DFT results

[rev-vdW-DF2] In6AlP6As (R3m, rhombohedral), neutral Li at an interstitial site, 42-atom supercell, referenced to the pure elements (remark: doubtful: it includes the strain energy of another functional's geometry): formation energy = 0.1 eV